Computed values

DD-PBE0 on HSE06 geometries predicts that interstitial O in alpha-Al2O3 (R-3c) (charge +1, spin 1/2, about C1 symmetry, nucleus: Al with 6 O at 1.81 to 1.98 Å, 2.44 Å from the atom with the most spin) has a ²⁷Al C<sub>Q</sub> of 3.21 MHz and a local spin population from Voronoi analysis of 0.002 electrons.

r2SCAN on HSE06 geometries gives O on N's site next to a vacancy of N in wurtzite AlN (P63mc) (charge -1, spin 1/2, about Cs symmetry, nucleus: Al with 4 N at 1.86 to 1.90 Å, 5.2 Å from the atom with the most spin, mean of 2 alike) (remark: the sign means little, as η is near 1) a ²⁷Al C<sub>Q</sub> of 2.33 MHz.